Simulation summary

Q: What does PET-OMat-S (machine-learned potential) give for rhombohedral BaTiO3 [R3m]?
A: The energy relative to the P4mm structure is -3.63 meV/atom.

Task: estimate the BLYP result for cubic perovskite potassium niobium oxide (remark: doubtful: it includes the strain energy of another functional's geometry).
Answer: energy relative to the P4mm structure 9.16 meV/atom

Q: What does PBE give for cubic PTO (starting symmetry: Pmmm)?
A: The energy relative to the P4mm structure is 34.00 meV/atom.

Q: What does LDA give for WTeO6 [R-3] (remark: doubtful: it includes the strain energy of another functional's geometry)?
A: The energy relative to the P4mm structure is -53.72 meV/atom.